Calculated properties

When wurtzite GaN with Gd on 8.33% of the cation sites ((0001) film at +1% biaxial strain, one quasi-random Ga44Gd4N48 cell, single domain) is calculated with r2SCAN+rVV10, the clamped-ion piezoelectric constant e33 is -0.84 C/m², the internal-strain part of the piezoelectric constant e33 is 2.04 C/m² and the clamped-ion elastic constant C33 is 410 GPa. We ran HSE06-D3(BJ)//r2SCAN+rVV10 on the reaction Ca* + F* + Sn(acac)2(g) → Ca(acac)* + SnF(acac)(g) at a top Ca atom (originally bonded to 7 F) on CaF2(111) (1.52 nm² cell) (remark: not checked against measurements) and found that its reaction energy of the ligand's uptake is 0.10 eV. When the gas-phase ion-pair formation e⁻ + AsH(NH2) → As(NH2)⁺ + H⁻ + e⁻ is calculated with r2SCAN-D4//ωB97X-D3(BJ) (remark: not checked against measurements), the thermochemical threshold energy at 0 K is 9.79 eV. We ran HSE06 (partly with r2SCAN force constants) + T-matrix and Boltzmann transport on silicon on the indium site (Si_In) in zinc-blende InAs in #216 ([defect] = 1×10²⁰ cm⁻³, q = +1, ignoring scattering from mobile carriers) (remark: the same calculation in r2SCAN missed its lab check on dopants that give free carriers; the defect's scattering is probably a little low) and found that its lattice thermal conductivity at 300 K (with only the defect's force-constant change) is 22.0 W/(m K).